crystal, case, functional, remark, result
α-AlF3(11-20), "ligand transfer F* + SiCl4 → Cl* + SiFCl3, which hands Cl to a top Al atom (originally bonded to 5 F), surface area of 1.39 nm² per cell", RPBE//r2SCAN+rVV10, not checked against measurements, "lowest bound-state energy found, referenced to the separated reactants -0.08 eV; ΔE_rxn from the most strongly bound state found to the separated products -0.01 eV"
MgF2 (110), "ligand transfer F* + SiCl2(CH3)2 → Cl* + SiFCl(CH3)2, which hands Cl to a top Mg atom (originally bonded to 5 F), surface area of 1.58 nm² per cell", r2SCAN+rVV10, not checked against measurements, "lowest bound-state energy found, referenced to the separated reactants -1.52 eV"
"(010) surface of fluorinated β-Ga2O3, 11.6 F atoms/nm²", "ligand transfer F* + Al(CH3)3 → CH3* + AlF(CH3)2, which hands CH3 to a top Ga atom (originally bonded to 3 F and 2 O), surface area of 1.37 nm² per cell", ωB97M-V//r2SCAN+rVV10, "not checked against measurements; the surface is metastable, as it has a lower form", "lowest bound-state energy found, referenced to the separated reactants -3.58 eV; ΔE_rxn from the most strongly bound state found to the separated products 2.47 eV"
"fluorinated α-Al2O3(0001), with 10.2 F per nm²", "ligand transfer F* + TiCl4 → Cl* + TiFCl3, which hands Cl to a top Al atom (originally bonded to 2 O and 2 F), 1.37 nm² cell", rev-vdW-DF2//r2SCAN+rVV10, not checked against measurements; the starting site has a lower form, "lowest bound-state energy found, referenced to the separated reactants -0.89 eV; ΔE_rxn from the most strongly bound state found to the separated products 0.89 eV"
F-terminated wurtzite ZnO(10-10) with 11.9 F/nm², "ligand transfer F* + AlCl(CH3)2 → Cl* + AlF(CH3)2, which hands Cl to a top Zn atom (originally bonded to 4 F and 1 O; already with 1 Cl in place of as many F), surface area of 1.34 nm² per cell", rev-vdW-DF2//r2SCAN+rVV10, "not checked against measurements; the surface is metastable, as it has a lower form", "lowest bound-state energy found, referenced to the separated reactants -2.17 eV; ΔE_rxn from the most strongly bound state found to the separated products 1.50 eV"